First-principles data

Compound  Symmetry  Case  Functional  Calculated band gap [eV]
HfNbSn$_{2}$S$_{8}$  Pm  2D slab, 2 layers thick  HSE06+D3(BJ)  0.00
Ta$_{2}$Rh$_{2}$GaAl  Amm2  -  hybrid DFT (HSE06)  0.00
La$_{2}$Sc$_{4}$Ge$_{3}$O$_{2}$(101) surface  I4/mmm  slab thickness = 12.6 Å  DFT (PBEsol)  0.00
pseudobrookite Sc$_{2}$TiO$_{5}$(001) surface  -  slab thickness = 15.0 Å  hybrid DFT (HSE06)  4.84